Simulation summary

compound  case  method  remark  net charge on Zr from ground-state IAO population analysis [e]
amorphous Al2O3 capped with amorphous ZrO2  Zr atom (bonded to 5 O at 2.00 to 2.13 Å; 2.4 Å from the defect's centre; 0.4 Å into the amorphous ZrO2 from the interface) at an O vacancy (charge 0; 2.0 Å into the amorphous Al2O3 from the interface) in a stack  HSE06  one small model of the interface  1.55